HSE predicts that Fe on Ga's site next to Sn on Ga's site in wurtzite GaN (P63mc) (charge 0, spin 2, about Cs symmetry, nucleus: Fe with 4 N at 2.00 to 2.10 Å, part of the defect and with the most spin) (remark: transition-metal guests' couplings missed their lab check; the orbital term is left out, and may be large) has a ⁵⁷Fe isotropic HFC constant of -13.5 MHz and an iron-57 axial hyperfine constant (A∥ − A_iso)/2 of 5.04 MHz.